## the aqueous equilibrium [Bi(CH3N5)(OH)(H2O)5]²⁺ + CH2N5⁻ ⇌ [Bi(CH3N5)2(OH)2(H2O)]⁺ + 3 H2O, ligand, in any protonation state: 5-aminotetrazolate
LC-ωPBE-D3(BJ)/SMD//B3LYP-D4 with no outer waters results
remark: the same calculation in ωB97M-V/SMD missed its lab check; the method's mean absolute error on like measurements is 10.4 log units
decadic logarithm of the complexation constant at 25 °C: 11.3

## Ag in No. 225, Mo solute substituting for Ag at the edge dislocation with Burgers vector 1/2⟨110⟩, Burgers vector 1/2⟨110⟩, line along ⟨112⟩, glide plane (111), one defect per 9.9 Å of line
RPBE on PBEsol geometries results
remark: the same calculation in r2SCAN missed its lab check; relaxed with another moment than this method's; only the best place tried, as it's hardly bound or is repelled
Eb to the dislocation, positive if attractive: -0.05 eV

## single interstitial Zn atom in a-HfO2, charge 0, mean over cells' lowest sites
PBEsol on r2SCAN geometries results
remark: not checked against measurements; a learned potential made the glass; charge or spin leaves the guest in some cells; the glass settled further in some cells
incorporation energy with respect to bulk Zn: 1.60 eV
solution energy relative to a free zinc atom: 0.02 eV

## reaction Ni(CH2CHCH2)(Cp)* → Ni(Cp)* + CH2CHCH2* on Ni-terminated δ-Ni2Si(100) (axes b < a < c) precovered with 3.8 Cl per nm², 1.05 nm² cell
harmonic transition-state theory on RPBE//rev-vdW-DF2 results
remark: the layer rearranges into a higher form than its reference, and a lower one may exist; the barrier may be too high, as the path starts above the reactants' lowest state; may be too fast, as any rise to the separated fragments isn't counted; the reactant is unbound in this method, so this means little
log₁₀ of the forward rate constant kf (s⁻¹) at 200 °C: 10.8
log₁₀ of the forward rate constant kf (s⁻¹) at 300 °C: 11.2
log₁₀ of the forward rate constant kf (s⁻¹) at 400 °C: 11.6